First-principles data

- InGaZnO4 (amorphous, low density, 4.75 g/cm³), O atom (bonded to 1 In, 1 Ga and 1 Zn at 1.85 to 2.11 Å), quenched sample no. 1, free of defects: LAK on r2SCAN geometries (remark: such values missed their lab check; a learned potential made the glass) quadrupole coupling C_Q of ¹⁷O 5.47 MHz